First-principles data

zinc-blende indium monophosphide, Sn substitutional on In next to a Be substitutional on In, charge 0, Cs symmetry, local vibrational mode: the 6th highest of 6, in a phonon gap by r²SCAN → fractional contribution to the mode kinetic energy from a P neighbour 2.32 Å away from the Be of the defect 0.42, mode kinetic energy fraction on the defect Be 0.13, squared amplitude of the normalised mass-weighted eigenvector on a P atom 2.26 Å from the defect Be, larger of 2 such values 0.12, kinetic energy fraction of the mode localized on the smaller contributor of the 2 P neighbors at 2.26 Å from the defect Be 0.08, fractional contribution to the mode kinetic energy from a Sn atom in the neighbourhood of the defect 0.02
Mg on Ga's site with added H near the interface of Al2O3 on GaN(0001), 0.6 Å deep in GaN, interface 1, Ga-face (0001) GaN/Al$_2$O$_3$ by r²SCAN (remark: one site in one model; not checked against measurements) → H dissociation energy to an interstitial site 5.1 Å into GaN, E$_F$ at E$_V$ of GaN (positive if bound) 1.51 eV, hydrogen binding energy (> 0 if bound) relative to the interstitial 5.1 Å within GaN, E$_F$ at mid-gap of GaN 1.51 eV, binding energy (positive if bound) relative to interstitial H 5.1 Å into the GaN, Fermi level at the CBM of GaN 1.29 eV
amorphous La2Si2O7, one He atom by transition-state theory on PBE0-D3(BJ) on r2SCAN+rVV10 geometries (remark: not checked against measurements; a learned potential made the glass; uncertain by an order of magnitude or more; a real film may be far more permeable) → log10 permeability in mol/(m s Pa) at 25 °C (dilute-gas limit, median of 5 cells) -30.1, log10 permeability in mol/(m s Pa) at 200 °C (dilute-gas limit, median of 5 cells) -23.8, log10 permeability in mol/(m s Pa) at 400 °C (dilute-gas limit, median of 5 cells) -20.6, log10 permeability in mol/(m s Pa) at 900 °C (dilute-gas limit, median of 5 cells) -17.3
monoclinic InGaZnO$_4$ (indium gallium zinc oxide) [P2/m], Si substitutional on Ga next to a Li substitutional on Zn, ordered cation arrangement, net magnetization 1 μB (q = +1), 0 μB (q = 0) by HSE06 + one-dimensional multiphonon theory (remark: other routes probably dominate; such values missed their lab check badly, and real capture can be far faster) → direct multiphonon-emission cross section for conduction-band electron capture at 300 K, q = +1 7.1e-20 cm², direct multiphonon-emission cross section for conduction-band electron capture at 150 K, q = +1 9.2e-21 cm², direct multiphonon-emission cross section for conduction-band electron capture at 450 K, q = +1 3.9e-19 cm², nonradiative electron capture coefficient at 300 K, direct multiphonon emission, for a center initially in charge state +1 1.6e-12 cm³/s, apparent activation energy for thermally activated electron capture, from σ$_n$(T) near 300 K, capture at charge +1 0.10 eV
amorphous In-Ga-Zn-O (In:Ga:Zn = 2:3:1), O atom (bonded to 2 In and 1 Ga; 3.18 Å from the defect) at an O vacancy with one H 2.0 Å away (charge -1; as H on metal; the missing O was bonded to 1 In and 2 Ga; the metals nearest to the vacant site are In at 1.5 Å, Ga at 2.0 Å, Ga at 2.6 Å, Zn at 3.3 Å and Ga at 3.4 Å) by r²SCAN (remark: such values missed their lab check; a learned potential made the glass; it may ionize in a larger cell; metals trap two of the electrons, and in HSE06 such forms are almost never as stable as charge +1) → ¹⁷O NMR quadrupolar coupling parameter C_Q 5.35 MHz, η (EFG) 0.37
monoclinic hafnium dioxide, Ba substitutional on Hf next to a Ba substitutional on Hf, charge -1, spin 1/2, about C1 symmetry, nucleus: O with 1 O at 2.01 Å, 2 Hf at 2.01 to 2.32 Å and 2 Ba at 2.45 to 2.57 Å, part of the defect and with the most spin by r2SCAN on HSE06 geometries (remark: this charge is never the stable one) → oxygen-17 quadrupole coupling constant (QCC) -7.85 MHz, N↑ − N↓ in the atom's Voronoi cell 0.519 electrons
InGaZnO$_4$ (R3m) with [Ta_In] = 4.9×10²⁰ cm⁻³ (4% of all In sites), host crystal with unmixed Ga and Zn layers at its undoped r2SCAN lattice constants, regularly spaced neutral dopants, without spin-orbit effects by TASK on r2SCAN geometries (remark: the same calculation in HSE06 missed its lab check) → optical band gap widening of the undoped host with the same number of electrons in the rigid-band model 1.058 eV, rigid-band conductivity effective mass of the pure host at the same free-electron density 0.424 m0, unscreened ħω_p (undoped host, rigid bands, same electron concentration) 1.79 eV
Zr-for-Mo substitution in amorphous MoN, averaged over the different sites by PBEsol on r2SCAN geometries (remark: not checked against measurements; a learned potential made the glass; some hops differ from the host atom's; sites were chosen for an easy hop of the host's atom) → E$_b$(solute–V_Mo), neighbouring pair, positive for attraction 0.56 eV, activation energy offset from molybdenum self-diffusion by vacancy hopping (migration energy difference minus vacancy binding energy) -0.95 eV
the gas-phase ligand exchange SiH(OCH3)3 + AlH3 → SiH2(OCH3)2 + AlH2(CH3O) by PW6B95-D3(BJ)//ωB97X-D3(BJ) (remark: not checked against measurements; the saddle lies below the separated products) → enthalpy of activation at 298 K (singlet pathway, from separated reactants) -48.2 kJ mol⁻¹
bare Ir(111), band of the skeletal bend at CH bonded to two C and Ir (mixed with the bend of CH bonded to two C and Ir; skeletal bend at Ir bonded to two C and 9 Ir; the highest in wavenumber of 4 such; 2 modes per cell) at the reacting site after the step RuCp2 → Ru(C5H5)* + C5H5*, 1.0 nm² cell by rev-vdW-DF2 (remark: such values missed their lab check in r2SCAN+rVV10; the product may have lower forms) → intensity-weighted band center in the harmonic approximation 751 1/cm
pristine Ag(111), ordered monolayer of the amine C4H11N (R-NH2 → RNH2*, R = butyl), areal density 5.56 nm⁻², 2-molecule supercell by rev-vdW-DF2 (remark: this kind of calculation missed its lab check; such changes were mostly too negative; not every molecule is bonded to the surface) → overlayer-induced change in work function ΔW -1.84 eV
elementary step cyclo[C(O)CH$_2$CH$_2$CHCHCH$_2$CH$_2$CH]* → cyclo[C(O)CH$_2$CH$_2$CCHCH$_2$CH$_2$CH]* + H* on the Pt(111) surface by harmonic transition-state theory on r2SCAN+rVV10//rev-vdW-DF2 (remark: the same calculation in rev-vdW-DF2 missed its lab check on barriers) → log10 k$_{fwd}$ (s⁻¹) at 200 °C 7.9, log10 k$_{fwd}$ (s⁻¹) at 300 °C 8.9, log10 k$_{fwd}$ (s⁻¹) at 400 °C 9.5, log10 of the reverse rate constant in s⁻¹ at 300 °C, per site at unit coverages 6.1